[RPBE//rev-vdW-DF2] RhCl(PF3)* → RhCl* + PF3* on CO-precovered Rh(111) (4.0 CO/nm²), supercell area of 1.01 nm²: activation energy (E_a) relative to the adsorbed reactant state = 0.73 eV, activation energy of the reverse reaction from the separately adsorbed products = 0.81 eV, E_TS(covered) − E_TS(clean), both relative to the gas phase = 0.62 eV
[optB88-vdW//rev-vdW-DF2] the reaction Al(Me-amd)(CH3)2* → Al(CH3)2* + Me-amd* on Ni(111), Me-amd: N,N'-dimethylacetamidinate (remark: the same calculation in rev-vdW-DF2 missed its lab check): activation energy (E_a) relative to the adsorbed reactant state = 0.41 eV, E_a,app (from the gas-phase reactant) = -1.49 eV